monoclinic ZrHfGe2Si2 (space group No. 5) by MACE-MPA-0 (machine-learned potential) -> volume 17.0 Å³/atom
rhombohedral cesium lead chloride Cs4PbCl6 (space group No. 167), -1.6% isotropic strain within the (11-20) plane by GGA-PBE -> unit-cell parameter a 13.36 angstrom, unit-cell parameter c 16.55 angstrom, mass density 3.653 g/cm3, mean distance to the closest neighbouring atom 3.143 angstrom, distance from lead to the closest atom in its first coordination shell 2.914 angstrom, longest Pb bond length in the first coordination shell 2.927 angstrom [measured: unstrained Cs4PbCl6 (R-3c): a = 13.182, c = 16.641 Å]
Ti (space group Im-3m), at 2 GPa by MEAM (force field) -> H − H(P6/mmm) -123.7 meV per atom
rhombohedral SnSi6Ge7 (space group No. 160), uniaxial strain ε = +2% along [0001] by GGA-PBEsol -> unit-cell parameter a 3.953 angstrom, unit-cell parameter c 69.68 angstrom, mass density 4.202 g/cm3, mean distance to the closest neighbouring atom 2.429 angstrom, distance from germanium to the closest atom in its first coordination shell 2.403 angstrom, longest Ge bond length in the first coordination shell 2.671 angstrom